{"formula": "hexagonal In2CdGeO6", "sg": "P-6m2", "case": "in the ZnIn2GeO6 lattice", "xc": "DFT-r2SCAN", "mean distance to the nearest neighbour [Å]": 1.947, "mean distance from the Cd site to its 5 nearest neighbours [Å]": 2.109}
{"formula": "GeSi2O6", "sg": "C222", "case": "+1.6% uniaxial strain along [100], other dimensions held", "xc": "DFT-PBE", "mean distance to the nearest neighbour [Å]": 1.644, "shortest distance from Si to its first shell of neighbours [Å]": 1.630, "longest distance from Si to its first shell of neighbours [Å]": 1.632}
{"formula": "HfTiO4", "sg": "P21/m", "case": "on the lattice of HfZrO4", "xc": "DFT-PBE", "mean distance to the nearest neighbour [Å]": 1.962, "mean distance from the Ti site to its 4 nearest neighbours [Å]": 1.959}
{"formula": "monoclinic Ir4Mo2NbTaSi4", "sg": "Pm", "case": "under biaxial strain of -2.4% in the (001) plane, other dimensions fixed", "xc": "DFT-PBEsol", "mean distance to the nearest neighbour [Å]": 2.414, "shortest distance from Nb to its first shell of neighbours [Å]": 2.596, "longest distance from Nb to its first shell of neighbours [Å]": 3.290}
{"formula": "monoclinic TiGeSi", "sg": "C2/c", "case": "uniaxial [100] strain of +1.5%, laterally clamped", "xc": "DFT-PBE", "mean distance to the nearest neighbour [Å]": 2.598, "shortest distance from Si to its first shell of neighbours [Å]": 2.591, "longest distance from Si to its first shell of neighbours [Å]": 2.877}
{"formula": "rhombohedral In2BiSbTe6", "sg": "R3m", "case": "under biaxial strain of +2% in the (001) plane, other dimensions fixed", "xc": "PBE+D3(BJ)", "mean distance to the nearest neighbour [Å]": 3.023, "shortest distance from In to its first shell of neighbours [Å]": 2.933, "longest distance from In to its first shell of neighbours [Å]": 3.166}
{"formula": "rhombohedral AuPd", "sg": "R-3m", "case": "under biaxial strain of +3.6% in the (10-10) plane, other dimensions fixed", "xc": "DFT-PBEsol", "mean distance to the nearest neighbour [Å]": 2.846, "shortest distance from Pd to its first shell of neighbours [Å]": 2.846, "longest distance from Pd to its first shell of neighbours [Å]": 2.922}
{"formula": "orthorhombic Ti2ZrBa3O9", "sg": "Pmm2", "case": "uniaxial [010] strain of -2.4%, laterally clamped", "xc": "DFT-PBEsol", "mean distance to the nearest neighbour [Å]": 2.100, "shortest distance from Ti to its first shell of neighbours [Å]": 1.830, "longest distance from Ti to its first shell of neighbours [Å]": 2.032}